Computed values

Compound  Space group  Case  Theory  Remark  Result
Na3AgAu2C6  C2/m  -  DFT-PBEsol  -  hole effective mass (harmonic mean over directions) 0.828 m0; Voigt–Reuss–Hill shear modulus 23.62 GPa; modulus of elasticity (Hill average) 60.82 GPa; Γ-point frequency of the computational cell's topmost phonon branch 1992 cm⁻¹; formation energy referenced to the P4/mmm phases of NaAgC2 and NaAuC2 -1.705 meV/atom; ν_VRH 0.287
Sc4Te3Se3  C2  -  DFT-r2SCAN  -  hole effective mass (harmonic mean over directions) 0.280 m0; formation energy referenced to the R-3c phases of Sc2Te3 and Sc2Se3 37.46 meV/atom
CdCu2GeSe3S  Cm, No. 8  -  DFT-r2SCAN  -  hole effective mass (harmonic mean over directions) 0.221 m0; optical transition energy (median) 3.671 eV; formation energy referenced to the I-42m phases of Cu2CdGeSe4 and Cu2CdGeS4 2.939 meV/atom
Ga2Al4PN5  C2, No. 5  -  rMS-RPBEl  -  hole effective mass (harmonic mean over directions) 0.449 m0
Al2SiO5  Cmcm  -  DFT-HSE06  -  hole effective mass (harmonic mean over directions) 1.953 m0
Al2Ga2ZnMgO8  Imm2, No. 44  -  BLYP  doubtful  hole effective mass (harmonic mean over directions) 2.080 m0
IrKCs2H6  Fm-3m, No. 225  -  DFT-r2SCAN  doubtful  hole effective mass (harmonic mean over directions) 8.143 m0
BiCdS2Cl  C2/m, No. 12  -  DFT-PBEsol  -  hole effective mass (harmonic mean over directions) 0.925 m0; Voigt–Reuss–Hill shear modulus 21.23 GPa; modulus of elasticity (Hill average) 55.03 GPa; ν_VRH 0.296; polycrystalline longitudinal sound velocity 3.493 km s⁻¹
BSi2As  I-42d  -  LAK  -  hole effective mass (harmonic mean over directions) 0.261 m0
Cd2Zn6Se5STe2  Cm  -  DFT-PBEsol  -  hole effective mass (harmonic mean over directions) 0.203 m0; formation energy referenced to the Imm2 phases of CdZn3Se3Te and CdZn3S3Te 1.442 meV/atom
CaTlI3  P21/m  sheet, 4 layers  r2SCAN+rVV10  -  hole effective mass (harmonic mean over directions) 1.481 m0
ReCs2FBr5  I4mm, No. 107  -  r2SCAN+D3(BJ)  not the ground state; doubtful  hole effective mass (harmonic mean over directions) 2.792 m0